| formula | space group | case | functional | remark | result |
|---|---|---|---|---|---|
| YbPdZn | Pnma | (001) surface, 11.7 Å film | r2SCAN | doubtful: the average over energy may be far from the value at the Fermi level itself, and can even change the other way | N(E) within ~0.2 eV of E_F 2.273 states/eV per atom |
| kotulskite (PdTe) | P63/mmc | - | r2SCAN | - | N(E) within ~0.2 eV of E_F 0.502 states/eV per atom; average electron speed at the Fermi level 5.925 10⁵ m/s |
| Ti3PdAl2 | Cmmm | (100) surface, 9.5 Å film | PBEsol | - | N(E) within ~0.2 eV of E_F 1.271 states/eV per atom |
| Zr2Ir6B | No. 225 | - | r2SCAN | - | N(E) within ~0.2 eV of E_F 0.372 states/eV per atom |
| Ta6WMo | No. 139 | (1 0 0) slab, 6.9 Å thin film | r2SCAN | - | N(E) within ~0.2 eV of E_F 1.173 states/eV per atom |
| RhCo2Ni | No. 139 | (1 0 0) slab, 7.1 Å thin film | LDA | - | N(E) within ~0.2 eV of E_F 1.512 states/eV per atom; spin polarization near the Fermi level -55.62 %; maximum local spin moment 1.878 μ_B |
| Y5Ru4Ni | P4/mmm | (101) surface, 13.2 Å film | PBEsol | - | N(E) within ~0.2 eV of E_F 0.710 states/eV per atom |
| Mg3Sc4Cu | No. 123 | (1 1 0) slab, 11.5 Å thin film | HSE06 | - | N(E) within ~0.2 eV of E_F 0.815 states/eV per atom |